Compound & Symmetry & Case & Theory & Result \\
\hline
orthorhombic sodium platinum telluride Na$_{2}$PtTe$_{2}$ & Cmc2$_{1}$ & - & HSE06 & calculated width of the largest electronic gap close to E$_{F}$ 1.427 eV; calculated occupied-unoccupied gap 1.427 eV \\
monoclinic magnesium nickel bromide Mg$_{2}$NiBr$_{6}$ & C2/m & Te$_{\mathrm{Br}}$ defect (next to 2 Mg and 1 Ni), 1 in every 18 substituted & rVV10 & substitutional energy 2.6 eV \\
tetragonal manganese aluminum silicide MnAlSi & P4/nmm & - & r2SCAN & net magnetization 0.6 Bohr magnetons per atom \\
trigonal barium niobium chromium oxide Ba$_{3}$NbCr$_{2}$O$_{9}$ & P$\bar{3}$m1 & neutral V$_{\mathrm{Cr}}$ defect, 30-atom supercell & r2SCAN & N(E) within ~0.4 eV of E$_{F}$ 0.367 states/eV per atom; degree of spin polarisation around E$_{F}$ -0.13 %; net spin magnetization integrated over the cell 0.710 μB; maximum site-projected spin moment 2.018 μB \\